Q: What does r²SCAN give for interstitial F at the coincidence interface of Pnma NiSi(010) with Ta-terminated WC-type TaN(0001) (energetically preferred site, 1.42 nm² of interface per solute atom, 5:19 surface cells matched at 7.4°, mismatch strain of 3.5% and -3% taken up by TaN) (remark: an idealized interface, with no sites tried inside the TaN)?
A: The shortest F-Ta distance from the solute is 2.09 Å, the shortest F-N distance from the solute is 2.65 Å, the shortest F-Ni distance from the solute is 2.71 Å, the shortest F-Si distance from the solute is 2.76 Å, the Bader charge of the F solute is -0.79 e and the Voronoi volume of the F solute is 13.4 Å³.